| crystal | space group | case | method | remark | result |
|---|---|---|---|---|---|
| interstitial C at the coherent interface of C54 TiSi2(001) with O-terminated α-quartz SiO2(0001) | - | 0.59 nm² per solute atom, 1:1 coincidence of surface unit cells, 0.1° in-plane rotation, strain in SiO₂ of -2.9% and -3.4%, a-axis shortest and c-axis longest | GGA-PBEsol | the same calculation in r2SCAN missed its lab check; an idealized interface, with no sites tried inside the SiO2; the conductor would break within itself first; the fracture surfaces are metastable; the bare oxygen-rich face may have a lower form | Rice-Wang embrittlement energy per solute atom, signed negative for embrittlers and positive for cohesion enhancers, solute ending up on the TiSi₂ fracture surface -0.29 eV |
| gas-phase dissociative ionization e⁻ + InH3(OMe2) → InH3 + Me2O⁺ + 2 e⁻ | - | - | ωB97M-V//ωB97X-D3(BJ) | not checked against measurements | thermodynamic threshold (T = 0 K) 10.31 eV |
| N on O's site in amorphous In-Ga-Zn oxide (In:Ga:Zn = 1:4:1) | - | at an O site originally bonded to Ga at 1.83 Å, Ga at 1.92 Å, Ga at 2.15 Å, Fermi level at the conduction band minimum, against ½N2 and ½O2 | HSE | a learned potential made the glass; not checked against measurements, and a related check on crystals missed; a single hole may be bound too weakly; one site in one model | E_form, charge state 0 4.66 eV |
| the reaction SiH2Cl2* → SiHCl2* + H* on Si-terminated CoSi2(111) precovered with 16.1 Si per nm² | - | 1.12 nm² cell | harmonic transition-state theory on rev-vdW-DF2 | this method missed its lab check on clean surfaces' barriers | decadic logarithm of the forward rate coefficient in s⁻¹ at 200 °C 6.6; decadic logarithm of the forward rate coefficient in s⁻¹ at 300 °C 7.6; decadic logarithm of the forward rate coefficient in s⁻¹ at 400 °C 8.3; log10 of the backward rate constant in site⁻¹ s⁻¹ at 300 °C and unit coverages 1.1; log10 of the reaction probability per gas-surface collision at 300 °C -5.5 |
| elementary step Ru(cyclo[CCHCHCHCHCH])* → Ru* + cyclo[CCHCHCHCHCH]* over RuAl(100) with Al termination | - | - | RPBE//rev-vdW-DF2 | this method puts whole depositions too far uphill | surface reaction energy ΔE, each adsorbate in its own cell 0.30 eV |
| (110) surface of ZnF₂ with one extra ZnF₂ unit | - | reaction ZnCl* + F* → ZnFCl(g) at the added Zn atom (originally bonded to 5 F), simulation cell with a 1.65 nm² cross-section parallel to the surface | RPBE//r²SCAN+rVV10 | not checked against measurements | ΔE_des of the etch product 0.43 eV |
| F-loss channel forming SiF(NH₂)₂⁻ in DEA to gaseous SiF₂(NH₂)₂ | - | - | r²SCAN-D4//ωB97X-D3(BJ) | not checked against measurements | thermodynamic threshold (T = 0 K) 5.99 eV |
| underdense amorphous InGaZnO₄ of density 5.53 g/cm³ | - | O atom (bonded to 1 In and 2 Ga at 1.86 to 2.06 Å), quenched structure 3, no defects | r²SCAN with semicore states | such values missed their lab check; a learned potential made the glass | C_Q(¹⁷O) 4.33 MHz |
| gas-phase dissociative ionization e⁻ + GeMe3(OH) → GeMe3⁺ + OH + 2 e⁻ | - | - | CCSD(T)//ωB97X-D3(BJ) | not checked against measurements | thermodynamic threshold (T = 0 K) 10.97 eV |
| dried amorphous SiO2, with strained, exposed Si and 1.4 free OH per nm² | - | Si atom (in SiH3; bonded to 3 H, and to O of the surface) of reacted trisilylamine (split into H6NSi2 (on Si) and SiH3 (on O)), coverage 0.69 per nm² | r²SCAN+rVV10 | one small patch, and a learned potential made the glass; the surface is metastable, as it has a lower form; other products may be lower | shortest Si–H bond 1.48 Å; Si-H bond length (max) 1.49 Å; Si–O bond length to the surface 1.63 Å; height h above the top non-H atom of the adsorbate-free slab -1.1 Å |
| 4H-SiC | P6₃mc, no. 186 | Mg–vacancy complex (MgSi–VC), 4H polytype, charge -1, spin 1/2, on the hexagonal site of C and the quasi-cubic site of Si, about Cs symmetry, nucleus: Si with 3 C at 1.88 Å, with the most spin | r²SCAN on HSE06 geometries | - | N↑ − N↓ in the atom's Voronoi cell 0.396 electrons |
| aqueous reaction Si(OH)(CH3)2(OSi(OH)3) + H3PO4 → Si(OH)(CH3)2(OP(O)(OH)2) + Si(OH)4 | - | 1 mol dm⁻³ in pure water, undissociated forms, no explicit solvent | LC-ωPBE-D3(BJ)/SMD//B3LYP-D4 | checked against only a few measurements | Gibbs free energy change for the reaction at 25 °C 1.0 kJ mol⁻¹ |
| single gas-phase pair of neutral Rh and Xe atoms | - | lowest-energy state found, zero impact parameter, as a function of c.m. collision energy | scalar-relativistic ωB97M-V | not checked against measurements | minimum interatomic separation R_min in a collision at 1 eV 2.117 Å; minimum interatomic separation R_min in a collision at 3 eV 1.976 Å; minimum interatomic separation R_min in a collision at 10 eV 1.756 Å; minimum interatomic separation R_min in a collision at 30 eV 1.510 Å; minimum interatomic separation R_min in a collision at 100 eV 1.231 Å; minimum interatomic separation R_min in a collision at 300 eV 0.982 Å |
| reaction Ti(N(CH3)2)4(g) + 1/2 [AlI3]2(g) + 3/2 H2(g) → TiAl(s) + 2 HN(CH3)2(g) + 2 CH3NCH2(g) + 3 HI(g) | - | - | CCSD(T) with measured sublimation enthalpies and rev-vdW-DF2's formation energy of the solid | - | heat of reaction at 298 K (ΔH) 6.49 eV |
| bimolecular oxidative-addition reaction between PtCl₂(CO)(g) and HI(g) producing PtHCl₂I(CO)(g) | - | - | PBE0-D3(BJ)//ωB97X-D3(BJ) | the same calculation in ωB97M-V missed its lab check on transition metals' reaction enthalpies; a species has a lower, rearranged form | ΔH_r(T = 298 K) -38.9 kJ mol⁻¹ |
| decomposition of surface-bound CH₂CCCH₂CHC to surface-bound CH₂CCCHCHC and hydrogen adatom on Ir(211) | - | - | optB88-vdW//rev-vdW-DF2 | the same calculation in rev-vdW-DF2 missed its lab check | reaction barrier measured from the adsorbed reactant 1.09 eV |